Task: estimate the r²SCAN result for bcc Mo Σ9 (114)[11̄0] symmetric tilt grain boundary, Zn diffusion (remark: this method missed its lab check).
Answer: relative energy of substitutional Zn, referenced to the most stable Zn state there 0.00 eV, relative energy of the substitutional Zn–vacancy pair on Mo sites, referenced to the most stable Zn state there 1.55 eV and interstitial or interstitialcy Zn defect energy, with the most stable Zn state there as zero 1.11 eV

Task: estimate the r²SCAN+rVV10 on rescaled rev-vdW-DF2 geometries result for Sc substituted for one Si atom 5.4 Å below the Si-terminated C49-TiSi₂(021) surface (axes a < c < b) (remark: the same calculation in rev-vdW-DF2 missed its lab check on pure metals; the real surface would probably be partly covered by its own adatoms).
Answer: formation energy of substitutional Sc on the Si site (referenced to the elemental solids) 1.10 eV

Task: estimate the r²SCAN result for an O atom (bonded to 4 In; 3.62 Å from the defect) at interstitial H (charge +1; as a hydroxyl; nearest metals Ga at 2.4 Å, In at 2.6 Å, Ga at 2.9 Å, In at 2.9 Å and In at 3.1 Å) in a-InGaO (In:Ga = 2:1) (remark: not checked against measurements; a learned potential made the glass; without the cell's charged background, about 0.2 eV higher per unit of positive charge; with the core hole its sign may differ).
Answer: initial-state contribution to the O 1s binding energy shift from the average over O atoms in the defect-free film 0.21 eV and ΔE_B(O 1s, initial state) with respect to the same site in the defect-free cell 0.02 eV

Task: estimate the RPBE at r²SCAN's lattice result for the carbon self-interstitial neighboring boron on a lattice site in diamond (carbon) (charge 0, C1 but nearly Cs symmetry, local vibrational mode: the highest of 2, mainly a stretch of C-C).
Answer: wave number within the harmonic approximation 2051 cm⁻¹

Q: What does HSE06 on r²SCAN+rVV10 geometries give for antipolar orthorhombic HfO₂ (Pbca) with 1.56% C substitution on the anion sublattice and 1.56% compensating vacancies on the O sublattice (fully relaxed Hf₃₂CO₆₂ supercell) (remark: not checked against measurements)?
A: The ΔE_HOMO relative to the polar Pca2_1 phase, aligned at the anions is 0.15 eV and the conduction band minimum relative to that of the polar Pca21 phase (aligned at the anions) is -0.28 eV.

Task: estimate the r²SCAN with semicore states result for an O atom (bonded to 2 In and 2 Ga at 1.84 to 2.30 Å) in amorphous indium gallium zinc oxide with an atomic ratio of In:Ga:Zn = 2:3:1 (melt-quench model no. 8, without defects) (remark: such values missed their lab check; a learned potential made the glass; the sign means little, as η is near 1).
Answer: ¹⁷O quadrupole coupling C_Q (eQV_zz/h) 3.36 MHz

Task: estimate the harmonic transition-state theory on optB88-vdW//rev-vdW-DF2 result for the elementary step CHC(O)CHCC* + O* → CCCHC(C)O* + OH* on Rh(100) (remark: the same calculation in rev-vdW-DF2 missed its lab check on barriers).
Answer: log10 of the forward rate constant in site⁻¹ s⁻¹ at 200 °C and unit coverages 5.1, log10 of the forward rate constant in site⁻¹ s⁻¹ at 300 °C and unit coverages 6.6, log10 of the forward rate constant in site⁻¹ s⁻¹ at 400 °C and unit coverages 7.6 and log10 of the reverse rate coefficient in s⁻¹ per surface site at 300 °C, for unit coverages of the reacting species 5.8

Task: estimate the HSE06 result for missing O atom with H added, near the boundary of amorphous HfO₂ on amorphous Al₂O₃ (a-HfO₂ side of interface 1, d = 1.9 Å) (remark: one site in one model; shallow levels aren't counted; the passivant doesn't stay bonded at the defect; a nearby site is lower; a lower state of another sort isn't counted; includes a wider rearrangement of the stack).
Answer: stable charge state q at E_F = E_V (amorphous HfO₂) 3 e and defect charge state with the Fermi level at the conduction band edge of amorphous HfO₂ -1 e

Q: What does rev-vdW-DF2 give for CH₃CH(CH₃)O(ads) → CH₃C(CH₃)O(ads) + H(ads) on the Pt(111) surface (remark: not checked against measurements)?
A: The reaction energy with each species adsorbed separately is -0.49 eV.

Q: What does PBEsol on HSE06 geometries give for a lanthanum substitutional on zirconium neighboring an aluminum substitutional on zirconium in monoclinic zirconium oxide in P2₁/c, no. 14 (charge -1, spin 1/2, about C1 symmetry, nucleus: O with 3 Zr at 2.05 to 2.14 Å, 4.8 Å from the atom with the most spin) (remark: this charge is never the stable one)?
A: The ¹⁷O Fermi contact term is -3.53 MHz, the anisotropic ¹⁷O hyperfine coupling constant b (A∥ = a + 2b) is -4.16 MHz, the ¹⁷O NQCC is -0.33 MHz and the atomic spin population (Voronoi partitioning) is 0.026 electrons.

Q: What does rev-vdW-DF2 give for an adlayer of CN on Al/Cu-terminated η2-CuAl(001) (axes b < c < a) (1.23 nm² cell)?
A: The Φ(θ = 0.8 nm⁻²) is 4.29 eV, the mean Bader charge per adsorbate at 0.8 per nm² is -1.06 e, the Φ(θ = 4.1 nm⁻²) is 4.91 eV and the mean Bader charge per adsorbate at 4.1 per nm² is -1.02 e.

Task: estimate the RPBE//rev-vdW-DF2 result for cleavage of SiH₃N(CH₃)₂* into SiH₂N(CH₃)₂* + H* on a CoSi₂(111) slab terminated by Si and pre-covered by 3.6 N(CH₃)₂ per nm² (lateral cell area: 1.12 nm²) (remark: the reactant is unbound in this method, so this means little).
Answer: barrier height from the adsorbed reactant to the transition state 1.18 eV

Task: estimate the HSE06 result for H_i near the m-ZrO₂(001)/a-SiO₂ interface (6.8 Å into a-SiO₂ from interface 2, 1 O neighbours at q = +1, 1 Si neighbours at q = -1, E_F = E_VBM(m-ZrO₂), vs. H₂ molecules) (remark: one site in one model; not checked against measurements).
Answer: formation energy, charge state 0 2.35 eV and formation energy, charge state -1 6.04 eV

Task: estimate the LAK on r²SCAN geometries result for an O atom (of a hydroxyl; neighbours In at 2.08 Å (which has 5 O), Ga at 2.13 Å (5 O), In at 2.36 Å (6 O); H at 0.965 Å; 0.97 Å from the defect) at interstitial H (charge -1; as a hydroxyl; nearest metals Ga at 2.5 Å, Ga at 2.7 Å, In at 2.7 Å, In at 2.7 Å and Zn at 2.8 Å) in amorphous In-Ga-Zn oxide (In:Ga:Zn = 1:4:1) (remark: such values missed their lab check; a learned potential made the glass; metals trap two of the electrons, and in HSE06 such forms are almost never as stable as charge +1; includes a lasting rearrangement of the glass).
Answer: ¹⁷O quadrupole coupling C_Q (eQV_zz/h) -6.68 MHz and EFG tensor asymmetry 0.56

Task: estimate the HISS result for interstitial H in amorphous Ga2O3 (180-atom sample no. 3) (remark: a learned potential made the glass; the activation energy is too high, to judge by measurements).
Answer: macroscopic migration barrier, highest saddle on the easiest long-range path minus deepest-site energy, q = +1 1.19 eV

Task: estimate the DD-PBE0 on HSE06 geometries result for a lanthanum substitutional on zirconium in HfZrO₄ (HZO) in Pc, no. 7 (polar orthorhombic phase, Hf and Zr in alternate (001) planes, charge +1, spin 1, about C1 symmetry, nucleus: Zr with 7 O at 2.02 to 2.28 Å, 7.23 Å from the atom with the most spin) (remark: a lower, rearranged state exists; the defect's images may have set the spin's place).
Answer: ⁹¹Zr quadrupole coupling constant C_Q 35.3 MHz and atomic spin population (Voronoi partitioning) -0.012 electrons

Q: What does transition-state theory on PBEsol with r²SCAN+rVV10's prefactor give for a single Al adatom on Cu(100) under 3% of biaxial tension (remark: not checked against measurements; the prefactor is assumed, and may be tenfold off)?
A: The rate per path of the adatom exchange mechanism with a surface-layer atom at 25 °C is 370000 s⁻¹, the rate per path of the adatom exchange mechanism with a surface-layer atom at 100 °C is 1.1e+07 s⁻¹, the rate per path of the adatom exchange mechanism with a surface-layer atom at 250 °C is 4.9e+08 s⁻¹ and the rate per path of the adatom exchange mechanism with a surface-layer atom at 400 °C is 4.1e+09 s⁻¹.

Task: estimate the transition-state theory on RPBE//r²SCAN+rVV10 result for the reaction H2O(g) → OH* + H* (dissociative adsorption; OH goes to the In atom and H to the Sb atom) at two bonded surface atoms (bare In and bare Sb) on clean InSb (110) (lateral cell area of 1.80 nm²) (remark: r2SCAN+rVV10 missed its lab check on barriers).
Answer: log10 of the reaction rate per free site in s⁻¹ from the gas at 1 Torr and 300 °C -6.8, log10 of the reaction rate per free site in s⁻¹ from the gas at 1 Torr and 400 °C -5.4, log10 of the reaction rate per free site in s⁻¹ from the gas at 1 Torr and 500 °C -4.3, log10 of the surface reaction rate constant in s⁻¹, starting from the adsorbed state, at 300 °C 0.8, log10 of the surface reaction rate constant in s⁻¹, starting from the adsorbed state, at 400 °C 2.6 and log10 of the surface reaction rate constant in s⁻¹, starting from the adsorbed state, at 500 °C 3.9

Task: estimate the HSE06 result for an oxygen substitutional on selenium in Ge₄SeS₃ in P1̄, no. 2 (ordered alloy, elemental reference states for all atomic chemical potentials) (remark: not checked against measurements).
Answer: E_form (E_F at midgap) -1.27 eV, most stable charge state with the Fermi level at midgap 0.00 e and defect formation energy at the valence band maximum (q = 0) -1.27 eV

Task: estimate the rev-vdW-DF2 result for the band of the Ru-C stretch of C bonded to O and Ru (one mode per cell) at the reacting site after the step O-Ru(C5H5)(CO)2* + H2O → O-Ru(OH)(CO)2* + CpH (earlier: RuCpEt(CO)2 binds at O-H and loses Et as C2H6) on SiO₂(101) (α-cristobalite, 4.9 single silanols/nm²) (A_cell = 1.6 nm²) (remark: the product may have lower forms).
Answer: bond length averaged over the stretching bonds 1.800 Å

Q: What does r²SCAN on r²SCAN+rVV10 geometries give for a C atom (bonded to H, 2 C and Ru; one of 4 alike) of intact adsorbed RuCp2 on clean W(110) (surface concentration Γ = 0.88 nm⁻²) (remark: partly dissociated, with a bond stretched by over 18%)?
A: The ground-state q_Bader(C) is -0.12 e, the C Bader charge (core-hole state, incl. hole charge) is -1.25 e, the increase in the adsorbate's Bader electron population with the core hole (an overestimate of the charge transfer) is 0.77 and the spread of the C 1s initial-state shifts across like atoms (highest minus lowest) is 0.17 eV.

Q: What does rev-vdW-DF2 give for the dissociation step *Hf(NH₂)F → *HfF + *NH₂ on the (100) facet of HfN terminated by both Hf and N (remark: this method puts whole depositions too far uphill)?
A: The reaction energy with each species adsorbed separately is 1.46 eV.

Task: estimate the PBE0-D3(BJ)//ωB97X-D3(BJ) result for the gas-phase dissociative electron attachment e⁻ + AsH(OiPr)2 → As(OiPr)2⁻ + H (remark: not checked against measurements).
Answer: minimum energy thermochemically required for the reaction at 0 K 1.86 eV

Q: What does PBE0-D3(BJ) on r²SCAN+rVV10 geometries give for the reaction Zn-O + H2O → Zn-OH + H-O of one molecule with one Zn-O bond in amorphous ZnSnO3 (at one 2.06 Å bond picked as typical, with the attacked Zn bonded to 5 O, and the leaving O to 2 Sn and 2 Zn at angles of 104°, 109° and 110° to the bond) (remark: a learned potential made the glass; the highest of 2 saddles; the H passes by way of another atom; a higher saddle may lie on the way)?
A: The theoretical transition-state band gap at Γ is 2.97 eV.

Task: estimate the PBEsol result for a tin-site vacancy neighboring a zirconium substitutional on tin in rutile stannic oxide in P4₂/mnm, no. 136 (at the energy minimum of the migration path) (remark: not checked against measurements).
Answer: Ω_rel for q = -4 with E_F at the valence-band maximum 14.3 Å3 and defect relaxation volume in charge state -4 at E_F = E_CBM -20.0 Å3

Q: What does CCSD(T)//ωB97X-D3(BJ) give for the gas-phase dissociative ionization e⁻ + GeF4(NH3) → GeF4⁺ + NH3 + 2 e⁻ (remark: not checked against measurements)?
A: The minimum energy thermochemically required for the reaction at 0 K is 15.74 eV.

Task: estimate the B3LYP-D4/C-PCM result for the second transition state in the aqueous oxidation of the Si-H bond of Si(OH)-H on an edge of a ten-atom cage cut from silicon and capped with H, as on a (100) face (a cluster model of silicon) by H2O2 with HF (3 further explicit waters, etchant at 1 mol/L, its parts already together, multistep oxidation; at this point: H-O forms, Si-H breaks, O-O breaks and 2 H transfers).
Answer: interatomic distance r(Si-H) for the bond to the departing group 1.582 Å and imaginary-mode frequency ν_i (magnitude) 622 cm⁻¹

Task: estimate the PBEsol on HSE06 geometries result for fluorine in an interstitial position neighboring a vanadium substitutional on silicon in 4H-silicon carbide in P6₃mc, no. 186 (4H polytype, charge -2, spin 1, on the hexagonal site of Si, about Cs symmetry, nucleus: V with 1 F at 1.92 Å and 4 C at 2.03 to 2.09 Å, part of the defect and with the most spin) (remark: transition-metal guests' couplings missed their lab check; the orbital term is left out, and may be large).
Answer: isotropic ⁵¹V hyperfine coupling constant -64.2 MHz and A_dip(⁵¹V) (A_∥ = A_iso + 2A_dip) 9.07 MHz

Q: What does r²SCAN give for ZnTe in F-43m (in tension along [100], other stresses relaxed) (remark: past the first instability in r2SCAN)?
A: The transverse strain perpendicular to the loading direction and to [010] at 45% tensile strain is -8.4 % and the transverse strain perpendicular to the loading direction and to [010] at 47.5% tensile strain is -9.5 %.

Q: What does LC-ωPBE-D3(BJ)/SMD//B3LYP-D4 give for the aqueous cleavage of the Si-N bond of SiCl(OH)2-NHSiH3 (a cluster model of nitride with leftover Cl) by water (helped by NH3) (3 added explicit waters, c(etchant) = 1 mol/L, along the associative path) (remark: this method missed its lab check; the change with temperature is unreliable; ωB97M-V's Si-N barriers are far below those from measured etch rates)?
A: The common logarithm of the transition-state theory (TST) rate per bond per second in 1 molar etchant at 80 °C is 2.0.

Q: What does HSE06 on r²SCAN+rVV10 geometries give for lanthanum and vanadium co-doped o-HfO₂ (Pbcn), dopant contents 3.12% La and 3.12% V of cation sites (unstressed, disorder represented by a single Hf₃₀LaVO₆₄ quasirandom cell) (remark: not checked against measurements)?
A: The energy difference from the polar Pca2_1 phase, E − E(Pca2_1) is -16.4 meV per formula unit.

Q: What does r²SCAN give for an O atom (bonded to 2 Ga and 1 Zn; 3.39 Å from the defect) at interstitial H (charge -1; as a hydroxyl; nearest metals Ga at 2.5 Å, Ga at 2.7 Å, Ga at 3.1 Å, Ga at 3.3 Å and Ga at 3.3 Å) in amorphous Ga-Zn oxide (Ga:Zn = 2:1) (remark: not checked against measurements; a learned potential made the glass; metals trap two of the electrons; includes a lasting rearrangement of the glass; without the cell's charged background, about 0.2 eV higher per unit of positive charge; with the core hole its sign may differ)?
A: The initial-state contribution to the O 1s binding energy shift from the average over O atoms in the defect-free film is -0.28 eV and the ΔE_B(O 1s, initial state) with respect to the same site in the defect-free cell is -0.02 eV.